First-principles data

An F atom (bonded to Mo; one of 2 alike) of intact adsorbed MoF6 on uncovered (110) face of molybdenum (surface concentration Γ = 0.89 nm⁻²) was studied in RPBE ΔSCF on r2SCAN+rVV10 geometries (remark: its lab check passed, but had no case like this; at best metastable, as a reacted form is lower; a charge-transfer final state, so the main line may lie higher), where its F 1s binding energy (referenced to the Fermi level, calibrated to one measured line) equals 683.99 eV.
wurtzite ZnO co-doped with Na (4.17% of cation sites) and B (4.17% of cation sites) (cell and ions relaxed to zero stress, single Zn<sub>44</sub>Na<sub>2</sub>B<sub>2</sub>O<sub>48</sub> SQS cell) was studied in DFT (LDA) (remark: not checked against measurements), where its a equals 3.165 angstrom and its cell length c equals 5.125 angstrom.
the gas-phase dissociation ZrCl3(OCH2CF3)⁺ (rearranged) → ZrCl3⁺ + OCH2CF3 was studied in ωB97M-V//ωB97X-D3(BJ) (remark: not checked against measurements), where its dissociation energy D_0 equals 2.27 eV.
Within DFT-r2SCAN, an O atom (bonded to 2 In and 1 Zn; 2.96 Å from the defect) at an O vacancy (charge +2; the missing O was bonded to 2 In and 1 Ga; nearest metals Ga at 2.0 Å, In at 2.4 Å, Zn at 2.8 Å, Ga at 2.8 Å and In at 2.8 Å) in low-density amorphous InGaZnO<sub>4</sub> (4.75 g/cm³) (remark: not checked against measurements; a learned potential made the glass; includes a lasting rearrangement of the glass; without the cell's charged background, about 0.2 eV higher per unit of positive charge; with the core hole its sign may differ) is found to have an initial-state ΔBE(O 1s) vs. the O mean in the defect-free film of 0.13 eV and an initial-state O 1s core-level binding energy shift relative to the same atom in the defect-free structure of 0.70 eV.